Crystal  System  Theory  Remark  Hirshfeld moment on Ag [Bohr magnetons]  net magnetic moment (spin) [Bohr magnetons]
one Ag atom on free-standing single-layer 1H-MoS₂ with 2 S vacancies at nearest separation across the two faces, at +6% (tensile) biaxial strain  activated state for permeation through the membrane  r²SCAN+rVV10  the spin state depends on the k-mesh  0.08  1